compound; space group; method; computed band gap E_g [eV]
Cu2InAlSSe3; P1; HSE12s; 1.82
magnesium carbodiimide; Pnma, orthorhombic; DFT-HSE06; 5.72